First-principles data

Calculations on a Si atom (bonded to N and 3 C) of intact adsorbed SiMe3(NMe2) on pristine TiN(100) (adsorbate coverage of 0.86 per nm²) with r2SCAN ΔSCF on r2SCAN+rVV10 geometries (remark: not checked against measurements) yield an initial-state part of the Si 2p3/2 shift (relative to Si bonded to N and 3 C in gaseous SiMe3(NMe2), after adding the adsorbate-free surface's work function) of 1.11 eV.
Calculations on the reaction MoO2Cl2 → MoO2Cl* + Cl* at a full inhibitor layer of trimethoxy(propyl)silane (bound by Si(nPr)(OMe)3 → SiC5H13O2* + CH3O*; 1.3 per nm²), less one molecule per cell, on bare C54-TiSi₂(001) slab (lateral cell area 1.57 nm², under 10 Pa of gas) with transition-state theory on rev-vdW-DF2//r2SCAN+rVV10 (remark: not checked against measurements; an upper limit; the inhibitors move aside, over an unknown barrier; the slab has a lower form; with estimated vibrations) yield a decadic logarithm of the reaction probability per incident molecule at 400 °C of 0.0.
With ωB97M-V//ωB97X-D3(BJ), we obtain for gaseous Mo(allyl)(CO) (name: (allyl)(carbonyl)molybdenum) (remark: a ground state's spin is unsure) a contribution of molybdenum 5s atomic orbitals to the molecular orbital holding the excess electron in the relaxed anion of 58 %, a contribution of molybdenum 4d atomic orbitals to the molecular orbital holding the excess electron in the relaxed anion of 13 %, a contribution of carbon 2p atomic orbitals to the molecular orbital holding the excess electron in the relaxed anion of 8 %, an excess-electron orbital weight outside the occupied free-atom shells (relaxed anion) of 16 % and an RMS radius of the excess-electron orbital in the relaxed anion of 2.5 Å.
Calculations on O-precovered Rh(111) (7.9 O per nm²) with adsorbed H₂ (slab cell with a surface area of 1.01 nm²) with rev-vdW-DF2 (remark: this method missed its lab check on clean surfaces) yield a binding energy to the surface (negative if bound) of -0.07 eV.
Calculations on an O-vacancy defect near the Al₂O₃–4H-SiC(0001) interface (depth 2.2 Å in a-Al₂O₃ from interface 2 with the C face (0001̄) of 4H-SiC, site with 3 Al neighbours) with HSE06 (remark: one site in one model; a metastable level; includes a wider rearrangement of the stack; not converged with the cell's size; a lower structure may be missing; this method missed its lab check) yield a thermodynamic charge-state transition energy (+2/+1) measured from the valence band top of 4H-SiC of 1.75 eV, a depth of the +2/+1 charge transition level below the conduction band edge of 4H-SiC of 1.39 eV, a thermodynamic transition level ε(+2/+1) relative to the valence band maximum of amorphous Al₂O₃ of 4.00 eV and an EC − Et (+2/+1, a-Al₂O₃) of 1.44 eV.
With harmonic transition-state theory on r2SCAN+rVV10//rev-vdW-DF2, we obtain for Ti(C₂H₅)Cl₃(a) + H(a) → TiCl₃(a) + C₂H₆(a) on Al₃Ti(110) (Al-terminated) (remark: the same calculation in rev-vdW-DF2 missed its lab check on barriers) a log10 of the forward rate constant in s⁻¹ at 200 °C, per site at unit coverages of 4.5, a log10 of the forward rate constant in s⁻¹ at 300 °C, per site at unit coverages of 6.1 and a log10 of the forward rate constant in s⁻¹ at 400 °C, per site at unit coverages of 7.3.
With r2SCAN+rVV10, we obtain for the reaction Si-CH3 + H2O → Si-OH + CH4 of one molecule with one Si-CH3 bond in Si₂₇C₁₈O₄₅H₅₄ model of porous organosilicate glass (SiCOH) with two methyls for every three silicon atoms (pre-reactive complex, single site picked for low TS energy, d(Si–C) = 1.84 Å, attacked Si coordination 3 O + 1 C, leaving C coordination 3 H + 1 Si, angles to the bond at C = 110°, 111°, 111°) (remark: the glass is a bond-switching model) a Si(attacked)–C(leaving) distance of 1.84 Å, a Si–O distance (attacked atom to the molecule's O) of 3.70 Å, an internuclear distance r from the transferred H to the O of the attacking molecule of 0.97 Å and a distance between the leaving C and the transferred H of 4.19 Å.
Calculations on the Zr vacancy on Si/Zr-terminated CrB-type ZrSi(001) (ideal cut) with r²SCAN (remark: not checked against measurements; uses lower magnetic states in which it wasn't relaxed; this ideal face wouldn't be stable in equilibrium) yield an E_f^eff at 300 °C (relative to stoichiometric bulk) of 0.64 eV.